First-principles data

With r²SCAN, we obtain for Ni$_3$Ge(BO$_3$)$_2$(CO$_3$)$_2$ (R$\bar{3}$, rhombohedral) a crystallographic density D$_x$ of 4.62 g/cc, an E$_{hull}$ (compound itself excluded from the hull) of 3 meV/atom and an E$_{coh}$ per atom of 5.72 eV/atom.